Crystal; Space group; Theory; Remark; Result
tetragonal Ba2FO3Sc; No. 129; SevenNet-l3i5+D3(BJ) (machine-learned potential); -; volume 17.0 Å^3/atom
tetragonal Ru-Ni-Sn compound RuNi5Sn2; No. 139; PBEsol; without LO-TO splitting; ω_max(Γ) 286 1/cm